Calculated properties

| formula | system | functional | remark | quadrupole coupling C_Q of ¹⁷O [MHz] |
|---|---|---|---|---|
| amorphous InGaZnO4 | O atom (bonded to 2 In and 1 Zn at 1.85 to 2.09 Å), sample 7, generated by quenching, no defect introduced | r2SCAN with semicore states | such values missed their lab check; a learned potential made the glass | 3.61 |